DFT results

an intermediate of the gas-phase protolysis Pt(CH3)3Cp + HBr → Pt(CH3)2CpBr + CH4 (singlet, whose only reacting bonds are the old Pt-C and the new H-C) was studied in PBE0-D3(BJ)//ωB97X-D3(BJ) (remark: not checked against measurements), where its enthalpy at 298 K relative to the separated reactants equals 94.9 kJ/mol. the product complex of the gas-phase ligand exchange Zr(N(CH3)2)4 + AlCl3 → Zr(N(CH3)2)3Cl + Al(N(CH3)2)Cl2 (singlet spin state) was studied in PW6B95-D3(BJ)//ωB97X-D3(BJ) (remark: not checked against measurements), where its enthalpy at 298 K relative to the separated reactants equals -278.9 kJ/mol. Within PBE0-D3(BJ)//ωB97X-D3(BJ), the reactant complex of the gas-phase reaction Ru(C2H5)Cp(CO)2 + Si(OH)(OSiH3)3 → Ru(OSi(OSiH3)3)Cp(CO)2 + C2H6 (singlet; second reactant: a molecular model of a lone silanol; surface modeled: silica) (remark: not checked against measurements) is found to have an enthalpy at 298 K relative to the separated reactants of -28.5 kJ/mol. an intermediate of the gas-phase ligand exchange WBr5 + TiCl4 → WBr4Cl + TiBrCl3 (doublet, with both the old and the new bonds) was studied in PW6B95-D3(BJ)//ωB97X-D3(BJ) (remark: not checked against measurements; strong spin-orbit coupling is left out), where its enthalpy at 298 K relative to the separated reactants equals -44.1 kJ/mol.